Computed values

[r2SCAN] Ca2Fe2As3P [Pm]: shear modulus = 44 GPa, modulus of elasticity = 107 GPa
[r²SCAN+U] orthorhombic iron gallium oxide Fe₃GaO₆ [Pna2₁]: shear modulus = 68 GPa, modulus of elasticity = 182 GPa
[r2SCAN] CuAlS2 [P-42m]: shear modulus = 22 GPa, modulus of elasticity = 54 GPa
[r2SCAN] orthorhombic WCoBe intermetallic [Cmcm]: shear modulus = 134.6 GPa, modulus of elasticity = 340 GPa
[r²SCAN+rVV10] cubic silver gold telluride Ag₃AuTe₂ [I4₁32]: shear modulus = 13 GPa, modulus of elasticity = 36 GPa
[r2SCAN] monoclinic magnesium beryllium hydride MgBe₂H₆ [P2₁]: shear modulus = 26 GPa, modulus of elasticity = 59 GPa
[r²SCAN+rVV10] cubic potassium bismuth telluride K₃BiTe₃ [P2₁3]: shear modulus = 8 GPa, modulus of elasticity = 19 GPa
[r²SCAN+rVV10] Tl8BaCaTe6 [I4/m]: shear modulus = 15.1 GPa, modulus of elasticity = 38 GPa
[r²SCAN+U] tetragonal calcium lanthanum iron oxide CaLaFeO₄ [P4/nmm]: shear modulus = 71 GPa, modulus of elasticity = 184 GPa
[r2SCAN] ReCo2Ir [Cmcm]: shear modulus = 149 GPa, modulus of elasticity = 383 GPa
[r²SCAN+U] spinel ZnCo₂O₄: shear modulus = 94 GPa, modulus of elasticity = 248 GPa
[r²SCAN+U] monoclinic iron rhodium oxide Fe₃RhO₆ [Cm]: shear modulus = 56 GPa, modulus of elasticity = 151 GPa
[r2SCAN] Li2Mn2CoRhSb2 [P-4m2]: shear modulus = 53 GPa, modulus of elasticity = 137 GPa
[r2SCAN] orthorhombic tantalum cobalt boride Ta₂CoB₂ [Immm]: shear modulus = 203.9 GPa, modulus of elasticity = 495 GPa
[r2SCAN] hexagonal cesium magnesium beryllium fluoride CsMgBe₃F₉ [P6̄c2]: shear modulus = 28 GPa, modulus of elasticity = 71 GPa
[r2SCAN] trigonal LiTi₂Co₂Rh₄Sn₃ [P3̄m1]: shear modulus = 76 GPa, modulus of elasticity = 199 GPa